Calculated properties

With r²SCAN+rVV10 on rev-vdW-DF2 geometries, we obtain for an ordered monolayer of the phosphonic acid C6H7O3P (R-PO(OH)2 → RPO3* + H2, R = phenyl) on clean Cu(100) (5.26 molecules per square nanometre, with 2 in the computational cell) (remark: this kind of calculation missed its lab check; such changes were mostly too negative) an overlayer-induced change in work function ΔW of 0.02 eV.